Calculated properties

We ran r2SCAN meta-GGA on MnNaTe<sub>2</sub> (space group #164) and found that its atomic volume is 27 Å³/atom. We ran r2SCAN meta-GGA on Ga<sub>7</sub>Pt<sub>6</sub>Sc<sub>4</sub> (space group #229) and found that its ρ is 10.71 g/cm^3, its cohesive energy per atom is 4.94 eV per atom and its DOS at the Fermi level is 0.718 per eV per atom. We ran rev-vdW-DF2 on AuLuPbSe<sub>3</sub> (space group #63) and found that its ΔE<sub>f</sub> is -0.9 eV per atom. We ran GGA-PBEsol on Ni<sub>2</sub>LaGe<sub>2</sub> (space group #139) and found that its ΔE<sub>f</sub> is -0.7 eV per atom. When Sr3PbTe4 (space group Pm-3m) is calculated with r2SCAN+rVV10, the ρ is 5.60 g/cm^3, the energy relative to competing phases is 6 meV atom⁻¹ and the cohesive energy per atom is 4.02 eV per atom. We ran r2SCAN+rVV10 on Cu<sub>2</sub>NaRbO<sub>4</sub> (space group #65) and found that its atomic volume is 16 Å³/atom. When Mn<sub>2</sub>BiYO<sub>6</sub> (space group #26) is calculated with r2SCAN meta-GGA, the maximum local magnetic moment is 3.25 μ_B, the volume magnetization μ<sub>0M</sub> is 0.00 T and the min(E<sub>non</sub>-FM) − E<sub>FM</sub> is -1.4 meV per magnetic atom. We ran r2SCAN+U on CsFeO (space group I4/mmm) and found that its atomic volume is 27 Å³/atom. We ran r2SCAN meta-GGA on titanium monophosphide (TiP) (space group #194) (NM calculation) and found that its calculated band-gap energy is 0.0 eV. When kotulskite (palladium monotelluride) (space group #194) is calculated with r2SCAN meta-GGA, the magnetization M is 0.0 μB/atom. When Be<sub>4</sub>CdTe<sub>5</sub> (space group #82) is calculated with r2SCAN meta-GGA, the clamped-ion dielectric permittivity ε(∞) is 7.11, the lowest optical phonon frequency at Γ is 73 1/cm and the maximum phonon frequency ω<sub>max</sub> at Γ (with NAC) is 478 1/cm. When RuLuSi (space group #62) is calculated with GGA-PBE, the calculated band-gap energy is 0.0 eV.